First-principles data

Hf<sub>4</sub>C<sub>2</sub>SbTe (No. 187), Si-on-C substitution, 1 in 8 by DFT-PBEsol -> substitution energy 1.78 eV
Ga4PAs2Sb (P-4m2), N substituting for As, 1 in 8 by DFT-PBEsol -> substitution energy 0.98 eV
Cs<sub>2</sub>Ag<sub>2</sub>HfSe<sub>4</sub> (No. 21), Nb-on-Hf substitution, 1 in 4 by DFT-PBEsol -> substitution energy 2.40 eV
MgHfPd<sub>2</sub> (No. 225), Ti-on-Hf substitution, 1 in 8 by PET-OMat-S (machine-learned potential) -> substitution energy 0.43 eV
In<sub>2</sub>MnTeO<sub>8</sub> (No. 65), Mg-on-In substitution, 1 in 4 by DFT-HSE06 (remark: doubtful: it includes the strain energy of another functional's geometry) -> substitution energy -0.45 eV
InGa<sub>3</sub>Al<sub>2</sub>N<sub>6</sub> (No. 156), Hg-on-Ga substitution (site 1 of 3), 1 in 12 by SevenNet-l3i5+D3(BJ) (machine-learned potential) -> substitution energy 4.32 eV
NaInTiF<sub>6</sub> (No. 149), Cl-on-F substitution, 1 in 18 by DFT-HSE06 -> substitution energy 2.25 eV
Sr2Ir4InGe3 (C222), Si substituting for Ge (4-fold site), 1 in 9 by DFT-HSE06 (remark: doubtful: it includes the strain energy of another functional's geometry) -> substitution energy -0.24 eV
CoAu<sub>3</sub>Al<sub>6</sub> (No. 156), Cu-on-Au substitution (next to 7 Al), 1 in 12 by DFT-r2SCAN -> substitution energy 0.42 eV
Cu3Au-type TiPt<sub>3</sub>, Pd-on-Ti substitution, 1 in 8 by MACE-MPA-0 (machine-learned potential) -> substitution energy 2.69 eV
YScInN<sub>3</sub> (No. 10), O-on-N substitution (next to 3 In, 1 Sc and 2 Y), 1 in 12 by MACE-MPA-0 (machine-learned potential) -> substitution energy -3.22 eV
Au<sub>7</sub>In<sub>6</sub>Sn<sub>2</sub> (No. 146), Ge-on-In substitution (11-fold site), 1 in 12 by DFT-HSE06 -> substitution energy 0.45 eV